Simulation summary

At the PBEsol level, the La-Rh-Ga compound La$_{3}$Rh$_{4}$Ga$_{2}$ in No. 12 shows a DOS near E$_{F}$ (about ±0.4 eV) of 0.617 states/eV per atom.